Computed values

r2SCAN+rVV10//rev-vdW-DF2 run on HCHO(ads) → HCO(ads) + H(ads) on Ru(0001) with 1.3 nm⁻² of preadsorbed 1,5-cyclooctadiene, 1.59 nm² cell, cod: 1,5-cyclooctadiene (remark: the same calculation in rev-vdW-DF2 missed its lab check on clean surfaces' barriers; the clean surface's cell may differ in width) finished: ETS(covered) − ETS(clean), both relative to the gas phase = 0.12 eV
rev-vdW-DF2 run on H₂(ads) → 2 H(ads) on the Mo(321) surface with a preadsorbed PhEt coverage of 1.8 nm⁻², 1.67 nm² cell, PhEt: ethylbenzene (remark: this method missed its lab check on clean surfaces' barriers; the clean surface's cell may differ in width) finished: ETS(covered) − ETS(clean), both relative to the gas phase = 0.09 eV
r2SCAN+rVV10//rev-vdW-DF2 run on H₂_ads → 2 H_ads on Rh(211) (preadsorbed Cp, 2.2 nm⁻²), 1.78 nm² cell (remark: the same calculation in rev-vdW-DF2 missed its lab check on clean surfaces' barriers; the layer rearranges into a higher form than its reference, and a lower one may exist; the slab's lower magnetic state isn't used; the clean surface's cell may differ in width) finished: ETS(covered) − ETS(clean), both relative to the gas phase = 0.46 eV